crystal, system, functional, remark, result
gaseous TaF4(OSiMe3), name: tetrafluoro(trimethylsiloxo)tantalum, ωB97M-V//ωB97X-D3(BJ), -, change in cation energy upon geometry optimization from the neutral structure (cation rearranges) -1.43 eV
gaseous SbH2(iPr), name: dihydrido(isopropyl)antimony, ωB97M-V//ωB97X-D3(BJ), -, energy of the optimised cation relative to the vertically ionised molecule -0.46 eV
gaseous CaI2, name: calcium diiodide, ωB97M-V//ωB97X-D3(BJ), -, "change in cation energy upon geometry optimization from the neutral structure (cation rearranges) -1.01 eV; E(anion, optimized) − E(anion, neutral geometry) -0.22 eV"
gaseous Zr(OMe)4(NH3), name: amminetetramethoxozirconium, ωB97M-V//ωB97X-D3(BJ), -, energy of the optimised cation relative to the vertically ionised molecule -1.16 eV
gaseous WF3(OH), name: trifluoro(hydroxo)tungsten, ωB97M-V//ωB97X-D3(BJ), -, "energy of the optimised cation relative to the vertically ionised molecule -0.86 eV; E(anion, optimized) − E(anion, neutral geometry) -0.70 eV"
gaseous AlCl2(SMe), name: dichloro(methanethiolato)aluminium, ωB97M-V//ωB97X-D3(BJ), -, energy of the optimised cation relative to the vertically ionised molecule -0.40 eV
gaseous MgCp(NCO), name: (cyclopentadienyl)(isocyanato)magnesium, ωB97M-V//ωB97X-D3(BJ), -, energy of the optimised cation relative to the vertically ionised molecule -0.37 eV
gaseous Fe(CO)4(NH3), name: amminetetracarbonyliron, ωB97M-V//ωB97X-D3(BJ), -, energy of the optimised cation relative to the vertically ionised molecule -0.88 eV; energy change of the anion on relaxation from the neutral geometry (anion consists of weakly bound fragments) -1.05 eV
gaseous Zr(SiH3)4, name: tetrakis(silyl)zirconium, ωB97M-V//ωB97X-D3(BJ), -, "change in cation energy upon geometry optimization from the neutral structure (cation rearranges) -2.97 eV; E(anion, optimized) − E(anion, neutral geometry) -0.33 eV"
gaseous GaCl2(PH3), name: dichloro(phosphine)gallium, ωB97M-V//ωB97X-D3(BJ), -, energy of the optimised cation relative to the vertically ionised molecule -1.31 eV; energy change of the anion on relaxation from the neutral geometry (anion consists of weakly bound fragments) -1.10 eV
gaseous MoO2(OiPr), name: isopropoxodioxomolybdenum, ωB97M-V//ωB97X-D3(BJ), -, "energy of the optimised cation relative to the vertically ionised molecule -0.34 eV; E(anion, optimized) − E(anion, neutral geometry) -0.21 eV"
gaseous SiCl3(NMe2), name: trichloro(dimethylamino)silane, ωB97M-V//ωB97X-D3(BJ), -, energy of the optimised cation relative to the vertically ionised molecule -0.59 eV
gaseous AsH2(CF3), name: (trifluoromethyl)arsine, ωB97M-V//ωB97X-D3(BJ), -, energy of the optimised cation relative to the vertically ionised molecule -0.77 eV
gaseous SbH2(NEtMe), name: (ethylmethylamido)dihydridoantimony, ωB97M-V//ωB97X-D3(BJ), the ion is at best metastable, energy of the optimised cation relative to the vertically ionised molecule -0.60 eV
gaseous SnMe3(SiCl3), name: trimethyl(trichlorosilyl)tin, ωB97M-V//ωB97X-D3(BJ), -, energy of the optimised cation relative to the vertically ionised molecule -0.81 eV
gaseous MoEt, name: ethylmolybdenum, ωB97M-V//ωB97X-D3(BJ), -, "change in cation energy upon geometry optimization from the neutral structure (cation rearranges) -0.47 eV; E(anion, optimized) − E(anion, neutral geometry) -0.01 eV"